DFT results

Q: What does HSE06 ΔSCF give for a Hf atom (bonded to 6 O at 2.04 to 2.33 Å; 1.9 Å from the defect's centre; 0.4 Å into the amorphous HfO2 from the interface) at an O vacancy with added 2 H (charge +4; 0.3 Å into the amorphous In2O3 from the interface) in a stack of a-HfO2/a-In2O3 stack (remark: atoms' shifts narrowly missed their lab check; one small model of the interface; includes a wider rearrangement of the stack; atoms move off their sites; the passivant doesn't stay bonded at the defect; the frozen core made Hf's shifts 21% too large in test molecules)?
A: The Hf 4f XPS peak shift toward higher binding energy from the average position inside the amorphous HfO2 before the defect is introduced is 0.45 eV.

Q: What does HSE06 ΔSCF on r2SCAN+rVV10 geometries give for an N atom (in C9H17N2O3Zr; bonded to 2 C and Zr; accepting an H bond from O; one of 2 alike) of the adsorbed product of the step O-Zr(C5H5)(NMe2)2* + O3 → O-Zr(C5H5)(NMe2)(NMeCH2-OOOH)* (earlier: ZrCp(NMe2)3 binds at O-H and loses NMe2 as HNMe2) on α-cristobalite SiO2(101) slab with single (Q3) silanols at a coverage of 4.9 nm⁻² (coverage 0.61 per nm²) (remark: its lab check passed, but had no case like this; the product may have lower forms)?
A: The N 1s binding energy (referenced to the vacuum level of the adsorbate-free surface, calibrated to one measured line) is 403.76 eV.